DFT results

[TASK] tetragonal GaInZrSc(110) surface (P4mm), 6.5-Å-thick slab: workfunction = 3.38 eV
[HSE06 hybrid DFT] trigonal CaSrS₂O₈ (P3̄m1): calculated maximum bandgap in the neighbourhood of the Fermi energy = 7.138 eV, calculated E_gap (HOMO-LUMO) = 7.138 eV
[HSE06 hybrid DFT] triclinic RbSO₄F (P1̄), point defect P_O (site 4 of 4), 1 in every 16 substituted: substitution energy E_sub = -0.54 eV
[EAM (force field)] tetragonal Al₃CuAg (I4mm): wavenumber of the lowest-lying optical phonon at the Brillouin zone centre (negative if imaginary) = 73.05 1/cm